Calculated properties

formula	symmetry	method	result
CaVF5	P2_1/c, no. 14	HSE06 hybrid DFT	calculated smallest valence-to-conduction band separation at the same k-point 3.78 eV
Na3Ca3OsO8	R-3m	r2SCAN meta-GGA	electric field gradient Vzz at Na 1.16 ×10²¹ V/m²; EFG asymmetry parameter η at the Na site 0.74; absolute value of eQV_zz/h at the sodium nucleus 2.93 MHz; highest pure quadrupole resonance frequency of sodium 1.59 MHz; electric field gradient Vzz at Ca -6.09 ×10²¹ V/m²; EFG asymmetry parameter η at the Ca site 0.79
Sc2PdPt3Si4	P-4m2, no. 115	r2SCAN meta-GGA	N(EF) including spin-orbit coupling 0.49 per eV per atom
Ti3CoPd2	P4/mmm, no. 123	r2SCAN meta-GGA	density of states at the Fermi energy 0.84 per eV per atom
Dy5Ru19P12	P-62m, no. 189	r2SCAN meta-GGA	ρλ along the worst axis 71.6 ×10⁻¹⁶ Ω m²
LuBiSe3	R3m	r2SCAN+rVV10	mh* (ab plane) 1.0 m_0; m*h,∥c 0.45 m_0
Hf3NiRhAuAl3	P-6, no. 174	r2SCAN meta-GGA	N_5d(EF) of Hf in states/(eV·Hf atom) 0.32; N_3d(EF) of Ni in states/(eV·Ni atom) 0.18; N_4d(EF) of Rh in states/(eV·Rh atom) 0.19; N_5d(EF) of Au in states/(eV·Au atom) 0.066; N_3p(EF) of Al in states/(eV·Al atom) 0.11
TaNiRuIr	Pmmm, no. 47	r2SCAN meta-GGA	formation energy -0.46 eV atom⁻¹
Y2TiPt3Ga4	P-4m2, no. 115	r2SCAN meta-GGA	shear modulus G 26.6 GPa; modulus of elasticity 74.6 GPa; Poisson's ratio ν 0.40; calculated density 9.78 g/cm³; bulk modulus B 124 GPa; Ranganathan–Ostoja-Starzewski anisotropy index 1.3
IrPdAl4	C2/m, no. 12	r2SCAN meta-GGA	ε′(633 nm) 10; optical dielectric constant (imaginary part, 633 nm) 18
Ca2ScIrO6	P2_1/c, no. 14	r2SCAN meta-GGA	μ_0M_s 0.20 T; spin polarization P at the Fermi energy -100 %
Zr3Ru2Au	P4/mmm, no. 123	r2SCAN meta-GGA	shear modulus G 56.8 GPa; modulus of elasticity 153 GPa; Poisson's ratio ν 0.35; calculated density 10.2 g/cm³; bulk modulus B 171 GPa; Ranganathan–Ostoja-Starzewski anisotropy index 0.31